At the CCSD(T)//ωB97X-D3(BJ) level, the gas-phase dissociation ZrClI → ZrI + Cl (remark: not checked against measurements; a ground state's spin is unsure) shows a bond dissociation energy (BDE) at 0 K of 5.42 eV.
At the RPBE//r²SCAN+rVV10 level, the reaction Sn(CH3)* + 3 F* → Sn vacancy + SnF3(CH3)(g) at a top Sn atom (originally bonded to 6 F) on SnF4 surface with (001) orientation (1.65 nm^2 surface supercell) (remark: not checked against measurements) shows a desorption energy of the volatile etch product of 1.52 eV.
At the HSE06 on r²SCAN geometries level, a Ga atom (bonded to 4 O; 2.26 Å from the defect) at interstitial H (charge -1; as a hydroxyl; nearest metals Ga at 2.3 Å, Ga at 2.4 Å, Zn at 2.4 Å, In at 2.6 Å and Zn at 2.7 Å) in amorphous InGaZnO4 (remark: such values missed their lab check; a learned potential made the glass; it may ionize in a larger cell; metals trap two of the electrons, and in HSE06 such forms are almost never as stable as charge +1; includes a lasting rearrangement of the glass) shows a ⁷¹Ga quadrupolar coupling constant C_Q of -11.0 MHz.
According to PBEsol ΔSCF on r²SCAN+rVV10 geometries, a surface W atom (bonded to 10 W, and to 3 C of the adsorbate; 0.1 Å above the adsorbate-free surface's top heavy atom) beside intact adsorbed acetylacetone (enol) on pristine tungsten (110) substrate (θ = 0.88 nm⁻²) (remark: its lab check passed, but had no case like this) has an E_B(W 4f7/2) (E_F = 0, calibrated to one experimental line) of 31.29 eV and a W 4f7/2 chemical shift referenced to the substrate's own W 4f7/2 line of -0.11 eV.
At the transition-state theory on HSE06-D3(BJ)//r²SCAN+rVV10 level, the reaction Ru(tmm)(CO)3 → Ru(tmm)(CO)2* + CO (Ru(tmm)(CO)3 = tricarbonyl(trimethylenemethane)ruthenium) on amorphous Al2O3 with 7.2 OH per nm² (1.11 nm² cell, gas at 10 Pa) (remark: r2SCAN+rVV10 missed its lab check on sticking probabilities; a lower path may exist; one patch of a glass that a learned potential made; the slab has a lower form) shows a base-10 logarithm of the per-site net rate in s⁻¹ at 150 °C, assuming no competing reactions of -10.0, a base-10 logarithm of the per-site net rate in s⁻¹ at 250 °C, assuming no competing reactions of -8.2, a base-10 logarithm of the per-site net rate in s⁻¹ at 350 °C, assuming no competing reactions of -6.9 and a base-10 logarithm of the per-site net rate in s⁻¹ at 450 °C, assuming no competing reactions of -5.9.
According to DFT-r2SCAN, an O atom (bonded to 3 Ga; 3.08 Å from the defect) at interstitial H (charge -1; as a hydroxyl; nearest metals Ga at 2.4 Å, Ga at 2.4 Å, Ga at 2.5 Å, Ga at 2.8 Å and Ga at 3.2 Å) in amorphous Ga2O3 (remark: not checked against measurements; a learned potential made the glass; metals trap two of the electrons, and in HSE06 such forms are almost never as stable as charge +1; includes a lasting rearrangement of the glass; without the cell's charged background, about 0.2 eV higher per unit of positive charge; with the core hole its sign may differ) has an O 1s XPS binding energy shift (initial-state approximation) referenced to the mean of all O sites in the defect-free film of 0.22 eV and an O 1s binding energy shift in the initial-state approximation, relative to the same atom without the defect of 0.09 eV.
At the LAK on r²SCAN geometries level, an O atom (bonded to 1 In, 2 Ga and 1 Zn at 1.91 to 2.31 Å) in amorphous multicomponent oxide with In, Ga and Zn cations in a mole ratio of 1:1:4 (defect-free quenched configuration #2) (remark: such values missed their lab check; a learned potential made the glass) shows a nuclear quadrupole coupling constant C_Q of ¹⁷O of -2.59 MHz.
At the DFT-HSE06 level, BN in F-43m shows a diagonal element of the isotropic on-site force-constant matrix of N of 40.2 eV/Å².